ruthenium monosilicide (RuSi) (Pm-3m), V_Ru defect by r²SCAN + dilute-defect thermodynamics (remark: not checked against measurements) => low-T effective defect formation energy, E_f^eff, for the on-stoichiometry crystal 0.37 eV
an isolated pair of neutral S and W atoms, lowest electronic state found, relative to the separate atoms by scalar-relativistic LDA (remark: not checked against measurements; lacks spin-orbit coupling, which matters here) => pair interaction energy at an interatomic distance of 1.5 Å 6.010 eV, pair interaction energy at an interatomic distance of 1.6 Å 0.565 eV, pair interaction energy at an interatomic distance of 1.8 Å -4.837 eV, pair interaction energy at an interatomic distance of 2 Å -6.261 eV
Al(CH3)F2(ads) → AlF2(ads) + CH3(ads) on Mo(111) by RPBE//rev-vdW-DF2 (remark: this method puts whole depositions too far uphill) => ΔE_r (each adsorbed species calculated separately) 0.26 eV
Si (001) (2×1 phase, H-capped elsewhere), band of the bend of CH bonded to C and Si (the 2nd highest in wavenumber of 3 such; one mode per cell) at the reacting site after the step C2H2(g) → C2H2* (at the two atoms of one dimer (bare Si and bare Si)), 2.4 nm² surface cell by r²SCAN+rVV10 (remark: the product may have lower forms) => harmonic frequency 1056 cm-1, harmonic band position after H → D exchange 756 cm-1
acac* → CH3C(O)CC(CH3)O* + H* on Al/Ni-terminated NiAl(110), acac: acetylacetonate by RPBE//rev-vdW-DF2 (remark: not checked against measurements) => ΔE_r (each adsorbed species calculated separately) 0.21 eV
a-HfO2 with an areal fluorine density of 6.7×10¹⁴ cm⁻², reaction Hf(HCOO)3* + F* → Hf vacancy + HfF(HCOO)3(g) at a top Hf atom (originally bonded to 5 F and 1 O), 1.19 nm² supercell by r²SCAN+rVV10 (remark: not checked against measurements; a state may be metastable; one patch of a glass that a learned potential made; the surface is metastable, as it has a lower form) => energy to desorb the etch product 5.44 eV
surface reaction SiCl2N(C(CH3)(NCH(CH3)2))(CH(CH3)2)(ads) → SiClN(C(CH3)(NCH(CH3)2))(CH(CH3)2)(ads) + Cl(ads) on δ-Ni2Si(100) with Ni termination (lattice parameters b < a < c) by RPBE//rev-vdW-DF2 (remark: not checked against measurements) => ΔE_r (each adsorbed species calculated separately) -0.52 eV
H-covered Ge(001)-2×1, reaction H* + H* → H2(g) (recombinative desorption; both atoms leave one Ge atom) with both atoms from the first of two neighbouring top atoms that aren't dimerised (GeH-H and GeH-H), 2.56 nm² supercell by rev-vdW-DF2//r²SCAN+rVV10 (remark: r2SCAN+rVV10 missed its lab check on barriers) => activation energy 1.50 eV, ΔE‡_rev (adsorbed products) 0.77 eV
bare (100) face of TiC, surface Ti atom (bonded to 5 C; 0.1 Å below the surface's top heavy atom; one of 13 alike) by RPBE ΔSCF on r²SCAN+rVV10 geometries (remark: its lab check passed, but had no case like this; its calibration, in a metal, may not carry over) => Ti 2p3/2 binding energy (referenced to the Fermi level, calibrated to one measured line) 454.14 eV
gold (Au), Mg_Au defect by RPBE (remark: the same calculation in PBEsol missed its lab check) => defect relaxation volume -0.7 Å^3, strain derivative of the formation energy under tensile biaxial strain in the (111) plane 3 meV/%, strain derivative of the defect formation energy under uniaxial tension along [100] 0 meV/%
amorphous HfO2/amorphous In3GaZn2O8 heterostructure, Hf atom (bonded to 5 O at 1.90 to 2.10 Å; 4.5 Å from the defect's centre; 1.6 Å into the amorphous HfO2 from the interface) at an O vacancy with added H (charge +3; 0.3 Å into the amorphous HfO2 from the interface) in a stack by HSE06 ΔSCF (remark: atoms' shifts narrowly missed their lab check; one small model of the interface; includes a wider rearrangement of the stack; atoms move off their sites; the passivant doesn't stay bonded at the defect; the frozen core made Hf's shifts 21% too large in test molecules) => ΔE_B(Hf 4f) referenced to the average line position inside the a-HfO2 layer without the defect 0.51 eV
amorphous InGaZnO_x (In/Ga/Zn molar ratio 1/3/2), Ga atom (neighbours O at 1.83, 1.85 and 1.92 Å; H at 1.57 Å; nearest metal Ga at 2.88 Å; 1.57 Å from the defect) at an O vacancy holding one H (charge -1; as H on metal; the missing O was bonded to 1 In and 3 Ga; nearest metals Ga at 1.8 Å, Ga at 2.2 Å, In at 2.2 Å, Ga at 2.4 Å and Ga at 3.0 Å) by LAK ΔSCF on r²SCAN geometries (remark: not checked against measurements; a learned potential made the glass; metals trap two of the electrons, and in HSE06 such forms are almost never as stable as charge +1; includes a lasting rearrangement of the glass; without the cell's charged background, about 0.2 eV higher per unit of positive charge) => XPS chemical shift ΔE_b of the Ga 2p level relative to its mean in the defect-free film -0.19 eV
step from cyclo[C(CH2CH3)(O)CCHCHCH]* and O* (initial state) to cyclo[C(CH2CH3)(O)CCCHCH]* and OH* (final state) on the Ru(10-15) facet by optB88-vdW//rev-vdW-DF2 (remark: the same calculation in rev-vdW-DF2 missed its lab check) => barrier height from the separately adsorbed reactants 1.63 eV
amorphous InGaZnO_x (In/Ga/Zn molar ratio 1/2/1), O atom (bonded to 2 Ga and 1 Zn; 3.53 Å from the defect) at an O vacancy holding one H (charge -1; as H on metal; the missing O was bonded to 1 In, 1 Ga and 1 Zn; nearest metals Ga at 1.7 Å, In at 2.1 Å, Zn at 2.5 Å, Ga at 2.9 Å and Ga at 3.1 Å) by r²SCAN (remark: not checked against measurements; a learned potential made the glass; it may ionize in a larger cell; metals trap two of the electrons, and in HSE06 such forms are almost never as stable as charge +1; without the cell's charged background, about 0.2 eV higher per unit of positive charge; with the core hole its sign may differ) => initial-state chemical shift of the O 1s binding energy from its mean in the defect-free film 0.09 eV, initial-state O 1s core-level shift (CLS) from the same atom's binding energy in the pristine structure -0.07 eV
Ta-doped SnO2 (P42/mnm, 4.17% of Sn sites substituted, 1.1×10²¹ cm⁻³), periodic arrangement of neutral dopant atoms, cell size and shape as in the undoped r2SCAN bulk by r²SCAN (remark: the same calculation in HSE06 missed its lab check) => spin-orbit correction to the optical effective mass m*_opt in a rigid-band model of the pristine host at equal electron density 0.0 %
tetragonal (P42/nmc) HfO2 doped with 6.25 at.% Si (cation basis), lattice-matched to the polar phase's (111) plane under 0% biaxial strain, own minimum-energy orientation, cation disorder from a single Hf30Si2O64 SQS by r²SCAN (remark: the same calculation in r2SCAN+rVV10 missed its lab check; the tetragonal cell is distorted, and is tetragonal only on average; linear only in small fields; functionals disagree widely) => mean static relative permittivity at constant strain 44.5, static ε^S_33 in the film frame, fourfold axis at ~55° to the film normal 40.9, minimum principal static dielectric constant (clamped, constant strain) 19.0, intermediate principal value of the clamped static dielectric tensor 40.7, maximum principal value of the clamped static dielectric tensor (constant strain) 73.9
amorphous InGaZnO_x (In/Ga/Zn molar ratio 5/1/6), O atom (bonded to 2 In and 2 Zn; 2.71 Å from the defect) at interstitial H (charge -1; as H on metal; nearest metals Zn at 1.7 Å, Zn at 1.8 Å, In at 2.6 Å, In at 2.9 Å and Ga at 3.0 Å) by r²SCAN (remark: not checked against measurements; a learned potential made the glass; usually not the lowest form at this charge; without the cell's charged background, about 0.2 eV higher per unit of positive charge; with the core hole its sign may differ) => initial-state chemical shift of the O 1s binding energy from its mean in the defect-free film -0.22 eV, initial-state O 1s core-level shift (CLS) from the same atom's binding energy in the pristine structure -0.33 eV
gaseous PO(OH)2, name: dihydroxooxophosphorus by ωB97X-D3(BJ) => zero-point vibrational energy (ZPVE) 0.892 eV, minimum harmonic frequency ω_min 128 cm-1, maximum harmonic wavenumber ν̃_max 3854 cm-1
ε1-Cu3Ge (Pmmn), with the a axis shorter than b by PBEsol (remark: not checked against measurements) => ballistic-limit conductance per cross-sectional area, current crossing the (001) plane 0.695 ×10¹⁵ S/m², ballistic-limit conductance per cross-sectional area, current crossing the (100) plane 0.824 ×10¹⁵ S/m², ballistic-limit conductance per cross-sectional area, current crossing the (010) plane 0.819 ×10¹⁵ S/m², ballistic-limit conductance per cross-sectional area, current crossing the (110) plane 0.846 ×10¹⁵ S/m², ballistic-limit conductance per cross-sectional area, current crossing the (101) plane 0.795 ×10¹⁵ S/m², ballistic-limit conductance per cross-sectional area, current crossing the (011) plane 0.747 ×10¹⁵ S/m²
bixbyite In2O3 (Ia-3), interstitial O, charge -1, spin 1/2, about C1 symmetry, nucleus: In with 6 O at 2.14 to 2.23 Å, 3.64 Å from the atom with the most spin by DD-PBE0 on HSE06 geometries (remark: this charge is never the stable one; the isotropic part lacks core polarization) => Fermi contact hyperfine parameter a of ¹¹⁵In -54.1 MHz, axial component of the ¹¹⁵In hyperfine tensor, (A∥ − a_iso)/2 1.04 MHz
4H-carborundum (P6_3mc), V_Si defect, k configuration on the Si sublattice, M(q = -2) = 2 μ_B, M(q = -3) = 1 μ_B by r²SCAN + one-dimensional multiphonon theory with HSE06 coupling (remark: such values missed their lab check badly, and real capture can be far faster) => electron capture cross section by direct multiphonon emission at 300 K for the defect in charge state -2 1.3e-20 cm²
amorphous In-Ga-Zn oxide (In:Ga:Zn = 1:1:2), metal with a share of the trapped electrons at an O vacancy (charge 0) by r²SCAN (remark: such values missed their lab check; a learned potential made the glass; some sites may ionize in a larger cell; most sites include a lasting rearrangement of the glass) => average magnitude of C_Q(⁶⁷Zn) over 5 such Zn sites 21.7 MHz, smallest absolute ⁶⁷Zn quadrupole coupling constant C_Q among 5 sites occupied by Zn 8.9 MHz, ⁶⁷Zn NMR quadrupolar coupling magnitude abs(C_Q), highest of 5 Zn sites 39.1 MHz, SD (1σ) of abs(C_Q) for ⁶⁷Zn over 5 Zn sites 15.0 MHz
corundum (aluminium oxide), Ir_Al defect, spin state with total moment 1 μB for defect charge -3 and 0 μB for defect charge -4 by DD-r²SCAN (remark: one charge is never the lowest (negative U); an unsure charge correction) => mass-weighted lattice relaxation ΔQ between the -3 and -4 charge states 8.96 amu^½ Å, maximum ionic displacement between the -3 and -4 charge states 1.00 angstrom
Cl-doped Σ27(115)[1-10] STGB in fcc Cu, solute swapped for a Cu atom 1.0 Å from the plane of the boundary, one per 1.00 nm² of boundary area by r²SCAN (remark: this method missed its lab check) => E_seg vs. substitutional solute in bulk Cu (E_seg < 0: segregation favored) -0.53 eV